InGa2B2Sb5 (R3m), under 1.5 GPa pressure by r²SCAN (remark: without LO-TO splitting) => maximum zone-center phonon frequency (no LO-TO splitting) 561 1/cm
CaRh3SiGe (P-6m2) by HISS+SOC => average volume per atom 16.3 A^3/atom
CaNi3ZnAl (P2/m), -1% uniaxial strain along [100] by HISS => computed bandgap 0.00 eV
Ga4AlN2As3 (R3m), biaxial ε∥ = +1%, (0001) plane by HSE => computed bandgap 0.00 eV
PdGa2F6 (Fm-3m) by GGA-PBEsol => harmonic mean of the directional hole effective masses 1.862 m_0, Hill-averaged shear modulus GH 6.97 GPa, Young's modulus (Voigt–Reuss–Hill average) 19.13 GPa, c11 36.59 GPa, c12 19.42 GPa, c44 6.06 GPa
BeCN2 (I-4m2) by r²SCAN => E_f -0.57 eV/atom
wurtzite BeS, under 1.5 GPa pressure by AM05 => computed min. direct gap 5.066 eV
SrCaAg4 (Cm) by HSE => N(E) within ~0.4 eV of EF 0.340 states/eV per atom, E_mix (ref. CaAg2 and SrAg2, both Imma) 5.976 meV atom⁻¹
IrPtNiAl3 (P4mm) by vdW-DF3-opt2 => N(E) within ~0.2 eV of EF 0.310 states/eV per atom
BeCu2SnSeS3 (P1), under 10 GPa pressure by r²SCAN0 => computed bandgap 2.89 eV
RbScPH (P6_3mc) by r²SCAN => E_f -0.79 eV/atom
As4Se3 (Pnma) by r²SCAN+D3(BJ) => average volume per atom 28.4 A^3/atom
Ta2Zr2Ru (I4/mmm) by r²SCAN (remark: doubtful: it relaxed to a cell whose proportions differ from the given one's by over 8%) => c33 210.9 GPa, c44 55.21 GPa, VRH Poisson's ratio 0.308, polycrystalline P-wave velocity 4.462 km/s, transverse sound velocity vt of the polycrystalline aggregate 2.349 km/s, θD from the mean sound velocity 290.0 K
LaYH4 (P4/mmm), 1:1 superlattice by HISS => N(E) within ~0.4 eV of EF 0.219 states/eV per atom, Hill-averaged shear modulus GH 52.03 GPa, Young's modulus (Voigt–Reuss–Hill average) 127.5 GPa, VRH Poisson's ratio 0.225, polycrystalline P-wave velocity 5.506 km/s, transverse sound velocity vt of the polycrystalline aggregate 3.280 km/s
Sb2SnSe5 (P1) by SCAN+rVV10 (remark: doubtful) => harmonic mean of the directional hole effective masses 1.044 m_0
InAl2P3 (I-4m2) by TASK => computed min. direct gap 2.642 eV